Computed values

In2PdZr(001) surface (space group #63), 13.9 Å film by r²SCAN+SOC => workfunction 4.17 eV
AgCuScY(110) surface (space group #99), 9.5 Å film by GGA-PBEsol => workfunction 3.37 eV